Computed values

## Zr5Pb3Ge (P63/mcm, hexagonal)
PBEsol results
mean linear thermal expansion at 300 K in the full quasi-harmonic approximation by PBEsol: 10.3 10⁻⁶/K
share of the other modes' expansion at 300 K that stiffening modes cancel, by PBEsol: 0.0 %

## hexagonal ZrP
PBEsol, fully quasi-harmonic results
mean linear thermal expansion at 300 K in the full quasi-harmonic approximation by PBEsol: 7.2 10⁻⁶/K

## YBe4Al4P8 (P-3m1, trigonal)
PBEsol results
mean linear thermal expansion at 300 K in the full quasi-harmonic approximation by PBEsol: 4.9 10⁻⁶/K
share of the other modes' expansion at 300 K that stiffening modes cancel, by PBEsol: 31 %

## ScTi2B6 (P6/mmm, hexagonal)
PBEsol, fully quasi-harmonic results
mean linear thermal expansion at 300 K in the full quasi-harmonic approximation by PBEsol: 5.2 10⁻⁶/K